Calculated properties

| Crystal | Symmetry | Case | Method | Remark | Result |
|---|---|---|---|---|---|
| α-Al2O3 | - | Si(Al)-La(Al), charge state -1 | r²SCAN | such values missed their lab check, which had only other elements | initial-state Al 2p binding-energy shift from the perfect crystal (one atom 2.9 Å from the defect's centre) -1.03 eV; initial-state Al 2p binding-energy shift from the perfect crystal (one atom 3.5 Å from the defect's centre) -0.82 eV; initial-state Al 2p binding-energy shift from the perfect crystal (one atom 3.7 Å from the defect's centre) -0.54 eV; initial-state Al 2p binding-energy shift from the perfect crystal (one atom 4.4 Å from the defect's centre) -0.87 eV |
| wurtzite AlN | P63mc | Al on N's site, charge +4 | r²SCAN | such values missed their lab check, which had only other elements; metastable, as the same atoms form a lower defect | initial-state Al 2p binding-energy shift from the perfect crystal (one atom 0.8 Å from the defect's centre) 3.82 eV; initial-state Al 2p binding-energy shift from the perfect crystal (mean over 2 atoms 2.1 Å from the defect's centre) 2.34 eV; initial-state Al 2p binding-energy shift from the perfect crystal (one atom 2.5 Å from the defect's centre) 2.39 eV; initial-state Al 2p binding-energy shift from the perfect crystal (one atom 2.9 Å from the defect's centre) 2.26 eV; initial-state Al 2p binding-energy shift from the perfect crystal (one atom 3.1 Å from the defect's centre, the lower in value of 2 sorts there) 1.97 eV; initial-state Al 2p binding-energy shift from the perfect crystal (mean over 2 atoms 3.1 Å from the defect's centre, the higher in value of 2 sorts there) 2.25 eV |